Simulation summary

With ωB97X-D3(BJ), we obtain for gaseous Ta(OH)2⁻ (triplet, anion of: dihydroxotantalum) a Hirshfeld charge on the Ta atom of -0.41 e, a Hirshfeld charge on each hydroxo ligand of -0.30 e, a Hirshfeld spin population on the Ta atom of 2.00 and a Hirshfeld spin population on each hydroxo ligand of 0.00.
With ωB97X-D3(BJ), we obtain for gaseous TaCl3Br (name: bromotrichlorotantalum) a Hirshfeld charge on the Ta atom of 0.51 e, a Hirshfeld charge on each Cl atom of -0.13 e, a Hirshfeld charge on the Br atom of -0.11 e, a Hirshfeld spin population on the Ta atom of 0.78, a Hirshfeld spin population on each Cl atom of 0.05 and a Hirshfeld spin population on the Br atom of 0.06.
Calculations on gaseous TaCl5(PMe3)⁺ (doublet, cation of: pentachloro(trimethylphosphine)tantalum) with ωB97X-D3(BJ) yield a Hirshfeld charge on the Ta atom of 0.56 e, a least positive Hirshfeld charge on one Cl atom of -0.10 e, a most positive Hirshfeld charge on one Cl atom of 0.02 e, a Hirshfeld charge on the trimethylphosphine ligand of 0.81 e, a Hirshfeld spin population on the Ta atom of 0.05 and a lowest Hirshfeld spin population on one Cl atom of 0.01.
With ωB97X-D3(BJ), we obtain for gaseous TaF5(thf)⁻ (doublet, anion of: pentafluoro(tetrahydrofuran)tantalum) a Hirshfeld charge on the Ta atom of 0.55 e, a least positive Hirshfeld charge on one F atom of -0.35 e, a most positive Hirshfeld charge on one F atom of -0.28 e, a Hirshfeld charge on the tetrahydrofuran ligand of 0.08 e, a Hirshfeld spin population on the Ta atom of 0.80 and a lowest Hirshfeld spin population on one F atom of 0.00.
With ωB97X-D3(BJ), we obtain for gaseous Ta(OEt)2 (name: diethoxotantalum) (remark: a ground state's spin is unsure) a Hirshfeld charge on the Ta atom of 0.28 e, a Hirshfeld charge on each ethoxo ligand of -0.14 e, a Hirshfeld spin population on the Ta atom of 1.00 and a Hirshfeld spin population on each ethoxo ligand of 0.
With ωB97X-D3(BJ), we obtain for gaseous Ta(NtBu)(NMe2) (name: (tert-butylimido)(dimethylamido)tantalum) a Hirshfeld charge on the Ta atom of 0.28 e, a Hirshfeld charge on the tert-butylimido ligand of -0.25 e and a Hirshfeld charge on the dimethylamido ligand of -0.03 e.
Calculations on gaseous TaCl2Br2⁻ (triplet, anion of: dibromodichlorotantalum) with ωB97X-D3(BJ) yield a Hirshfeld charge on the Ta atom of 0.28 e, a Hirshfeld charge on each Cl atom of -0.31 e, a Hirshfeld charge on each Br atom of -0.32 e, a Hirshfeld spin population on the Ta atom of 1.57, a Hirshfeld spin population on each Cl atom of 0.10 and a Hirshfeld spin population on each Br atom of 0.11.
With ωB97X-D3(BJ), we obtain for gaseous TaCl3(NH2)⁻ (singlet, anion of: amidotrichlorotantalum) a Hirshfeld charge on the Ta atom of 0.16 e, a least positive Hirshfeld charge on one Cl atom of -0.33 e, a most positive Hirshfeld charge on one Cl atom of -0.31 e and a Hirshfeld charge on the amido ligand of -0.21 e.
Calculations on gaseous TaMeCl2 (name: dichloro(methyl)tantalum) with ωB97X-D3(BJ) (remark: a ground state's spin is unsure) yield a Hirshfeld charge on the Ta atom of 0.49 e, a Hirshfeld charge on the methyl ligand of -0.15 e, a Hirshfeld charge on each Cl atom of -0.16 e, a Hirshfeld spin population on the Ta atom of 1.84, a Hirshfeld spin population on the methyl ligand of 0.09 and a Hirshfeld spin population on each Cl atom of 0.02.
With ωB97X-D3(BJ), we obtain for gaseous TaEtCl3⁺ (singlet, rearranged, cation of: trichloro(ethyl)tantalum) a Hirshfeld charge on the Ta atom of 0.75 e, a least positive Hirshfeld charge on one Cl atom of 0.02 e and a most positive Hirshfeld charge on one Cl atom of 0.03 e.
With ωB97X-D3(BJ), we obtain for gaseous TaCl3(OtBu) (name: (tert-butoxo)trichlorotantalum) a Hirshfeld charge on the Ta atom of 0.58 e, a Hirshfeld charge on each Cl atom of -0.18 e, a Hirshfeld charge on the tert-butoxo ligand of -0.03 e, a Hirshfeld spin population on the Ta atom of 0.79, a Hirshfeld spin population on each Cl atom of 0.05 and a Hirshfeld spin population on the tert-butoxo ligand of 0.04.
Calculations on gaseous TaF4(OiPr)⁻ (doublet, anion of: tetrafluoro(isopropoxo)tantalum) with ωB97X-D3(BJ) yield a Hirshfeld charge on the Ta atom of 0.61 e, a Hirshfeld charge on each F atom of -0.32 e, a Hirshfeld charge on the isopropoxo ligand of -0.34 e, a Hirshfeld spin population on the Ta atom of 0.83, a lowest Hirshfeld spin population on one F atom of 0.01 and a highest Hirshfeld spin population on one F atom of 0.04.